Calculated properties

DFT (PBEsol) run on cubic Ni2Al3In intermetallic (space group #224) finished: ω_max(Γ) of the simulation cell = 297.6 1/cm, NiIn2–NiAl2 mixing energy (Fm-3m endmembers as reference) = 55.91 meV per atom
HSE06 hybrid DFT run on orthorhombic scandium gallium indium nitride Sc3GaInN5 (space group #44) finished: ω_max(Γ) of the simulation cell = 670.9 1/cm
r2SCAN meta-GGA run on triclinic Ca2C4N4Se3S (space group #1) finished: ω_max(Γ) of the simulation cell = 2077 1/cm
r2SCAN meta-GGA run on cubic cesium potassium molybdenum fluoride Cs2KMoF6 (space group #225) finished: ω_max(Γ) of the simulation cell = 527.5 1/cm
r2SCAN meta-GGA run on monoclinic AlSn2GeC3N (space group #6) finished: ω_max(Γ) of the simulation cell = 727.2 1/cm, AlSn3C3N–AlGe3C3N mixing energy (Pm endmembers as reference) = 2.752 meV per atom
DFT (PBEsol) run on cubic TiMo2 intermetallic (space group #227) finished: ω_max(Γ) of the simulation cell = 370.4 1/cm, Voigt-Reuss-Hill Poisson ratio ν_VRH = 0.354, polycrystalline longitudinal sound velocity = 6.075 km s⁻¹, transverse wave speed cT in a polycrystalline solid = 2.884 km s⁻¹, elastic Debye temperature θD = 379.9 K
DFT (PBEsol) run on monoclinic Zn4SnGeO8 (space group #12) finished: ω_max(Γ) of the simulation cell = 717.3 1/cm, Zn2GeO4–Zn2SnO4 mixing energy (Imma endmembers as reference) = -1.947 meV per atom
HSE06+D3(BJ) run on monoclinic aluminium monosulfide (space group #12) finished: ω_max(Γ) of the simulation cell = 519.9 1/cm
rVV10 run on RuAlCl6 (space group R-3m), +2% uniaxial strain along [0001] (remark: not the ground state; doubtful: the run may have ended in a false, metastable or unconverged electronic or spin state) finished: ω_max(Γ) of the simulation cell = 450.2 1/cm
DFT (PBEsol) run on orthorhombic potassium rubidium fluoride K3RbF8 (space group #71) finished: ω_max(Γ) of the simulation cell = 428.2 1/cm
PET-OMat-S (machine-learned potential) run on trigonal silver aluminum gallium sulfide Ag3AlGa2S6 (space group #157) finished: ω_max(Γ) of the simulation cell = 371.9 1/cm, AgAlS2–AgGaS2 mixing energy (P3m1 endmembers as reference) = 0.657 meV per atom
MACE-MPA-0+D3(BJ) (machine-learned potential) run on K2GeAs2 (space group Ibam) finished: ω_max(Γ) of the simulation cell = 249.7 1/cm